DFT results

Nd3VO4Se3 (Pm, monoclinic) / DFT-r2SCAN / CBM effective mass 2.50 m₀
UBr4F (I4/m, tetragonal) / r2SCAN+rVV10 / CBM effective mass 20.00 m₀
Ba2CuF6 (I4/mmm, tetragonal) / DFT-r2SCAN / CBM effective mass 5.70 m₀
CuRuF6 (P-1, triclinic) / DFT-r2SCAN / CBM effective mass 2.70 m₀